DFT results

formula	symmetry	method	result
Pd$_2$Pt$_6$Zn	P4$_2$/mnm	DFT-r2SCAN	EFG tensor eigenvalue V$_{zz}$ for Pd -0.70 ×10²¹ V/m²; electric field gradient asymmetry η at the palladium nucleus 0.30; size of the Pd NMR quadrupolar coupling C$_Q$ 11.2 MHz; max. NQR freq. (Pd) 3.31 MHz; EFG tensor eigenvalue V$_{zz}$ for Zn -0.48 ×10²¹ V/m²; electric field gradient asymmetry η at the zinc nucleus 0.66
CaLaCu2	P63/mmc	DFT-r2SCAN	free-carrier plasma energy without interband screening 3.63 eV; minimum Drude plasma frequency over polarization directions 3.39 eV; ħω of the lowest plasmon 10.87 eV; Q$_{LSP}$ (−ε′/ε″) at 633 nm 0.56; α$_s$ (opaque sample) 43 %; daylight transmission at 10 nm thickness 41 %
La$_6$PtAu$_2$N	P2$_1$/c	DFT-r2SCAN	DOS at the Fermi level (SOC included) 0.78 per eV per atom
Y$_6$SnGe$_2$Se$_3$	C2/m	r2SCAN+rVV10	n(Y 4d) per atom summed over filled states 2.0; normalized first moment of the occupied Y 4d projected density of states about E$_F$ -2.61 eV; n(Sn 5s) per atom summed over filled states 1.3; normalized first moment of the occupied Sn 5s projected density of states about E$_F$ -7.09 eV; n(Sn 5p) per atom summed over filled states 3.2; normalized first moment of the occupied Sn 5p projected density of states about E$_F$ -1.40 eV
Ba$_2$Au$_3$Sn	Pmm2	DFT-r2SCAN	EFG tensor eigenvalue V$_{zz}$ for Sn 16.2 ×10²¹ V/m²; electric field gradient asymmetry η at the tin nucleus 0.35
HfZrFeGe$_2$	C2/m	DFT-r2SCAN	density of states at the Fermi energy 0.41 per eV per atom
Pd$_2$CrSe$_6$	C2/m	r2SCAN+rVV10	ρ × λ (worst axis) 87.3 ×10⁻¹⁶ Ω m²; transport spin polarization 8 %
Zr$_2$Ir$_3$Ge	R$\bar{3}$m	DFT-r2SCAN	wavelength at the reflectance minimum 420 nm; R at the reflectance dip 47 %
La$_2$NiGeN	P2$_1$/m	DFT-r2SCAN	elastic modulus c$_{44}$ 51.1 GPa; elastic modulus c$_{55}$ 32.9 GPa; elastic modulus c$_{66}$ 40.0 GPa; elastic modulus c$_{15}$ 6.4 GPa; elastic modulus c$_{25}$ 5.3 GPa; elastic modulus c$_{35}$ -10.7 GPa
CoRhIr	P3m1	DFT-r2SCAN	C$_{abs}$/V of a small sphere in water (400–700 nm) 8.9 μm²/μm³; C$_{abs}$/V of a small sphere in water (700–1350 nm) 1.7 μm²/μm³
Sr$_4$InSn$_3$	Pmm2	DFT-r2SCAN	modulus of rigidity (G) 24.2 GPa; Young's modulus E 58.9 GPa; lateral contraction ratio ν 0.22; ρ 4.83 g cm⁻³; bulk modulus 34.8 GPa; universal anisotropy 0.21
SrY$_4$Al$_5$	P4/mmm	DFT-r2SCAN	R at λ = 450 nm 58 %; R at λ = 550 nm 60 %; R at λ = 633 nm 60 %; R at λ = 650 nm 61 %